Simulation summary

baddeleyite-type TiO2 (space group P21/c), Hf substituting for Ti, 1 in 8 by PBEsol (remark: doubtful) -> substitutional energy -1.40 eV
TiTaC2 (space group R-3m), B substituting for C, 1 in 14 by PBEsol -> substitutional energy 0.50 eV
Rh3Ru7 (space group P3m1), Fe(Rh) center (site 2 of 3), 16.7% Fe by PBEsol -> a 2.687 Å
GeLi4O4 (space group Cmcm), neutral V(Li) center (site 1 of 2), 36-atom cell by AM05 -> total spin moment per cell 1 μ_B, highest spin magnetic moment among all atomic sites 0.157 μ_B
SnPb2Ge8Si3 (space group Cm) by PBE (remark: doubtful) -> D(E) averaged from about 0.4 eV below to about 0.4 eV above EF 0.116 states/eV per atom
Hg3SeTe5Zn3 (space group P3m1), neutral V(Te) center (site 4 of 5), 36-atom cell, from the pure elements by SevenNet-0 (machine-learned potential) -> ΔEf 1.49 eV
HfN3Ti2 (space group Immm) by PBEsol -> volume 10.1 Å^3/atom
Ca3NAs (space group Pnma), (001) surface, 10.0 Å film by PBEsol -> ionization potential 2.06 eV